compound & space group & system & method & surface energy σ [J/m²] \\
\hline
CoAgAs$_4$(11$\bar{2}$0) surface & R$\bar{3}$m & 8.4 Å film & MACE-MPA-0 (machine-learned potential) & 0.4 \\